According to DFT (r2SCAN), Sc8N5 [R-3m] has a γ (most stable face and termination) of 1.48 J m-2 and a work function Φ for the most stable facet and termination of 4.30 eV.
At the DFT (PBEsol) level, Sc2RuIn [P4/mmm] shows a γ (most stable face and termination) of 1.16 J m-2 and a work function Φ for the most stable facet and termination of 3.07 eV.
According to DFT (r2SCAN), Ta4N5 [I4/m] has a γ (most stable face and termination) of 1.48 J m-2.
At the DFT (r2SCAN) level, La2InO2 [I4/mmm] shows a γ (most stable face and termination) of 0.58 J m-2.
At the DFT (r2SCAN) level, Mg4Ag3Tl [P4/mmm] shows a γ (most stable face and termination) of 0.31 J m-2 and a work function Φ for the most stable facet and termination of 3.56 eV.
At the DFT (r2SCAN) level, half-Heusler LuPtBi shows a γ (most stable face and termination) of 1.03 J m-2.
At the DFT (r2SCAN) level, Cu7Si [Fm-3m] shows a γ (most stable face and termination) of 1.26 J m-2 and a work function Φ for the most stable facet and termination of 4.85 eV.
At the DFT (r2SCAN) level, Cu2Au5In [P4/mmm] shows a γ (most stable face and termination) of 0.81 J m-2 and a work function Φ for the most stable facet and termination of 4.46 eV.
At the DFT (r2SCAN) level, L12 MnPd3 shows a γ (most stable face and termination) of 1.63 J m-2 and a work function Φ for the most stable facet and termination of 4.93 eV.
According to DFT (r2SCAN), Ti5Sn3O [P63/mcm] has a γ (most stable face and termination) of 0.83 J m-2 and a work function Φ for the most stable facet and termination of 4.19 eV.
At the r2SCAN+rVV10 level, La2Ni2In [P4/mbm] shows a γ (most stable face and termination) of 0.84 J m-2 and a work function Φ for the most stable facet and termination of 2.88 eV.
According to DFT (r2SCAN), VW3 [Fm-3m] has a γ (most stable face and termination) of 3.34 J m-2 and a work function Φ for the most stable facet and termination of 4.70 eV.